Calculated properties

Within HSE06@PBE, the (110) surface of ZnO (F-43m) (9.8 Å film) is found to have an EA of 4.8 eV. In the lab, ZnO (wurtzite, P63mc) shows an electron affinity of 4.35 eV.

A (11-20)-oriented surface of w-boron nitride (12.8 Å thin film) was studied in HSEsol, where its EA equals 2.2 eV. In the lab, BN (cubic, F-43m) shows an electron affinity of -0.3 eV.

Within r2SCAN meta-GGA, a (010)-oriented surface of cadmium metavanadate (C2/m) (3.6 Å thin film) is found to have an EA of 4.7 eV.

A (110)-oriented surface of mercury telluride (F-43m) (9.2 Å thin film) was studied in HSE06 hybrid DFT, where its EA equals 4.0 eV. As measured, HgTe (F-43m) has an electron affinity of 5.5 eV.

A (100)-oriented surface of titanium vanadium oxide TiVO4 (P-421m) (9.1 Å thin film) was studied in r2SCAN+rVV10, where its EA equals 5.5 eV.

Within DFT-LDA, a (10-10)-oriented surface of 2H-zinc selenide (10.4 Å thin film) is found to have an EA of 4.2 eV. As measured, ZnSe (F-43m) has an electron affinity of 4.09 eV (300 K).

A (100)-oriented surface of NaInSeTe (C2/m) (8.0 Å thin film) was studied in DFT (PBEsol), where its EA equals 4.0 eV.

Within rev-vdW-DF2, a sheet of SnSb2Te4 (R-3m) (1 layer) is found to have an EA of 4.4 eV.

A (11-20)-oriented surface of BeGeAs2 (R3m) (3.8 Å thin film) was studied in PW91, where its EA equals 4.4 eV.

Within DFT (PBEsol), a (100)-oriented surface of BiSbSe3 (Pnma) (11.6 Å thin film) is found to have an EA of 4.3 eV.

The (100) surface of Ga2Al3P2As3 (Imm2) (4.0 Å film) was studied in DFT (PBEsol), where its EA equals 3.7 eV.

Within HSEsol, an atomically thin sheet of ZrAsBr (P3m1) (2L) (remark: doubtful) is found to have an EA of 3.4 eV.

A (11-20)-oriented surface of rhombohedral germanium telluride (16.9 Å thin film) was studied in DFT (PBE), where its EA equals 4.1 eV. Measurements on GeTe (R3m) find an electron affinity of 4.2 eV (2e+20 carriers per cm³, from Al-Al2O3-GeTe junction, tunnelling).

Within RPBE, a (100)-oriented surface of gallium aluminum sulfide GaAlS3 (C2/m) (22.7 Å thin film) is found to have an EA of 4.4 eV.

The (11-20) surface of Al3P2As (P3m1) (7.8 Å film) was studied in HSE06@PBE, where its EA equals 4.1 eV.

A (110)-oriented surface of scandium aluminum nitride ScAlN2 (P4/mmm) (17.2 Å thin film) was studied in PBE0, where its EA equals 1.6 eV.